compound; symmetry; system; functional; ΔE_ads(CO) at the HSE06-D4 level [eV]
Bi4Ta2O11 (bismuth tantalum oxide); P-1, No. 2; (101) facet; the study of adsorption in HSE06+D4 (starting from r2SCAN's structures); -0.27
chalcopyrite zinc silicon phosphide; I-42d, No. 122; (110) facet; the study of adsorption in HSE06+D4 (starting from r2SCAN's structures); -0.46